Computed values

scrutinyite (lead dioxide), F incorporated on the O sublattice, 1/16 substitution
functional: SevenNet-0+D3(BJ) (machine-learned potential)
substitution energy: -1.94 eV

Ca2Cu3ZnGa4 (space group #115), Ge incorporated on the Ga sublattice (site 3 of 3), 1/16 substitution
functional: BEEF-vdW
density of states within about 0.4 eV of the Fermi level: 0.404 states/eV per atom

AuInBi (space group #166)
functional: DFT-PBEsol
calculated band gap: 0.00 eV

CuBO2 (space group I-42d), (110) surface, 9.1 Å film
functional: DFT-PBEsol
surface energy: 0.52 J/m²

WRh8 (space group #139)
functional: r²SCAN-L
density of states within about 0.4 eV of the Fermi level: 1.026 states/eV per atom

InAu2Sb (space group P4/mmm)
functional: DFT-HSE06
density of states within about 0.2 eV of the Fermi level: 0.348 states/eV per atom
mean Fermi velocity: 11.89 10⁵ m/s

MgNi5P2 (space group Immm), (010) surface, 12.7 Å film
functional: DFT-PBEsol
work function: 4.20 eV

Co3Si (space group #63), (001) surface, 3.6 Å slab
functional: PBEsol+DMFT
largest lasting moment of a d shell in the paramagnet: 1.530 μB
largest instantaneous moment of a d shell: 1.834 μB
mass enhancement of the quasiparticles: 3.154

Ca4AuGa3 (space group #25), neutral Au-on-Ga antisite defect (site 2 of 3), periodic cell with 32 atoms
functional: r²SCAN+rVV10+SOC
density of states within about 0.4 eV of the Fermi level: 0.639 states/eV per atom

PdGaO2 (space group P63/mmc), neutral Pd vacancy, 32-atom cell, from the pure elements
functional: DFT-PBEsol
defect formation energy: 1.73 eV

TiMnFeAl (space group #216), (110) surface, 6.2 Å slab
functional: GAM
remark: doubtful: it includes the strain energy of another functional's geometry
surface energy: 2.32 J/m²

wurtzite GaAs (space group P63mc), Hf substituting for Ga, 4.17% Hf
functional: DFT-r2SCAN
remark: doubtful
net spin moment of the cell: 0.500 μB
largest spin moment on one atom: 0.148 μB